{"compound": "amorphous InGaZnO4 quenched at 3 K/ps", "system": "O atom (bonded to 1 In and 2 Ga; 3.86 Å from the defect) at an O vacancy (charge +2; the missing O was bonded to 1 In, 1 Ga and 1 Zn; nearest metals Zn at 2.3 Å, Zn at 2.8 Å, Ga at 3.0 Å, Ga at 3.0 Å and In at 3.2 Å)", "method": "r²SCAN", "remark": "not checked against measurements; a learned potential made the glass; without the cell's charged background, about 0.2 eV higher per unit of positive charge; with the core hole its sign may differ", "O 1s binding energy shift without final-state effects, relative to the O average in the defect-free film [eV]": 0.38, "initial-state O 1s core-level shift (CLS) from the same atom's binding energy in the pristine structure [eV]": 0.12}